β-Ga2O3 (C2/m), Ca on Ga's site next to Cl on O's site, charge +2, spin 1, on the Ga site with 4 O at a mean 1.84 Å and the O site with 3 Ga at a mean 1.91 Å, about C1 symmetry, nucleus: O with 2 Ga at 1.85 to 1.90 Å and 1 Ca at 2.15 Å, 3.83 Å from the atom with the most spin
functional: r²SCAN on HSE06 geometries
¹⁷O quadrupole coupling constant: 7.72 MHz
spin density integrated over the atom's Voronoi cell: 0.434 electrons